{"formula": "baddeleyite-type hafnia", "case": "As_O, 3-fold Hf-coordinated O site, mean distance 2.08 Å, total magnetic moment 0 μB for q = +7 and 1 μB for q = +6", "xc": "DD-r²SCAN", "remark": "it has rearranged away from the named sites; one charge is never the lowest (negative U); an unsure charge correction; the carrier changes its orbital on the way; one vibration describes it poorly; the host also self-traps holes; such barriers missed their lab check, and real ones can be far lower", "height of the crossing point above the initial-state minimum in the configuration coordinate diagram, hole capture at q = +6 [eV]": 0.01, "Marcus barrier for valence-band hole capture by the +6 charge state [eV]": 0.00}
{"formula": "amorphous SiO2 with 4.1 OH groups/nm²", "case": "surface O atom (bonded to Si, and to Ga of the adsorbate; 0.4 Å below the adsorbate-free surface's top heavy atom) beside the adsorbed product of the step O-H* + (O)2GaEt* → (O)3Ga* + C2H6 (earlier: GaEt3 binds at O-H and loses Et as C2H6, then the grafted group loses Et as C2H6 to another O-H), surface concentration Γ = 0.69 nm⁻²", "xc": "PBEsol ΔSCF on r²SCAN+rVV10 geometries", "remark": "its lab check passed, but had no case like this; one small patch, and a learned potential made the glass; the surface is metastable, as it has a lower form; the product may have lower forms", "O 1s binding energy (referenced to the vacuum level of the adsorbate-free surface, calibrated to one measured line) [eV]": 537.33, "ΔBE(O 1s) vs. the substrate peak [eV]": -0.84}
{"formula": "elementary step CH3CH2C* + * → CH3CHC* + H* on TaSi2(10-12) with Si termination", "xc": "optB88-vdW//rev-vdW-DF2", "remark": "the same calculation in rev-vdW-DF2 missed its lab check", "barrier height from the adsorbed reactant to the transition state [eV]": 0.82}
{"formula": "amorphous Al2O3 with 7.2 OH groups/nm²", "case": "C atom (bonded to 3 H and S) of intact adsorbed MeSO3H, surface concentration Γ = 0.90 nm⁻²", "xc": "r²SCAN+rVV10", "remark": "one small patch, and a learned potential made the glass; the surface is metastable, as it has a lower form; at best metastable, as a reacted form is lower", "internuclear distance of the carbon-hydrogen bond [angstrom]": 1.09, "internuclear distance of the carbon-sulfur bond [angstrom]": 1.75, "vertical distance above the highest heavy atom of the adsorbate-free surface [angstrom]": 1.9}